Simulation summary

formula	symmetry	theory	real part of the dielectric function at 633 nm	ε″(633 nm)
orthorhombic BaCu2AlSe4	I222, orthorhombic	r2SCAN+rVV10	4.8	1.1
monoclinic La3Ni2Cu4	C2/m, monoclinic	DFT-r2SCAN	-4.2	18
NiGaSn	F-43m	DFT-r2SCAN	8.7	14
orthorhombic Ca2Mg2Cu	Ibam, orthorhombic	DFT-r2SCAN	-16	8.0
rhombohedral DyNi12B6	R-3m, rhombohedral	DFT-r2SCAN	-5.5	17
rhombohedral Ba2Pd6AlAs	R-3m, rhombohedral	DFT-r2SCAN	3.4	17
monoclinic Ti2Pd6Pt	C2/m, monoclinic	DFT-r2SCAN	12	38
hexagonal LaRh2Zn3	P6/mmm, hexagonal	DFT-r2SCAN	-6.6	16
Na2PdP	Cmcm	DFT-r2SCAN	2.7	5.3
tetragonal Mg5Ag4	I4/mmm, tetragonal	DFT-r2SCAN	-11	18
MgPt6Sb	P4/mmm	DFT-r2SCAN	16	40
orthorhombic ScPt6Zn5	Cmmm, orthorhombic	DFT-r2SCAN	-0.03	17
monoclinic Zr2PtGa2	C2/m, monoclinic	DFT-r2SCAN	1.1	18
Co3NiSi8	Pm-3m	DFT-r2SCAN	3.8	4.9
orthorhombic Sr2Au2Pb	Cmmm, orthorhombic	DFT-r2SCAN	-1.6	10
hexagonal Zr3Rh2IrAl3	P-62m, hexagonal	DFT-r2SCAN	1.3	24
cubic WMo2Cr	F-43m, cubic	DFT-r2SCAN	5.2	30
Sr2Ir3Ge5	Ibam	DFT-r2SCAN	1.5	15
tetragonal Ca2FePdN	P4/mmm, tetragonal	DFT-r2SCAN	-0.71	18
monoclinic TiSbS4	C2/m, monoclinic	r2SCAN+rVV10	4.5	5.5
monoclinic BaIn11Ga	C2/m, monoclinic	DFT-r2SCAN	-32	23
Ni4Cu	I4/m	DFT-r2SCAN	-15	20
monoclinic Cu4InGa	C2/m, monoclinic	DFT-r2SCAN	-5.7	18
Ni2Ru4Pt3	C2/m	DFT-r2SCAN	-31	42
orthorhombic Sc2MgGa3	Fmmm, orthorhombic	DFT-r2SCAN	3.4	22
tetragonal Hf2PdAl8	P4/mmm, tetragonal	DFT-r2SCAN	-0.56	18
tetragonal Au3GaSn2	I4/mmm, tetragonal	DFT-r2SCAN	-28	23
orthorhombic Sc3Ni4Sn2Si2	Immm, orthorhombic	DFT-r2SCAN	8.4	19
cubic ScMgFe4	F-43m, cubic	DFT-r2SCAN	-5.1	14
cubic GdCu4Ag	F-43m, cubic	DFT-r2SCAN	-6.0	21
orthorhombic Rh2ZrSi	Cmcm, orthorhombic	DFT-r2SCAN	6.0	25
orthorhombic Pd8Ga2Te	Immm, orthorhombic	DFT-r2SCAN	-6.1	22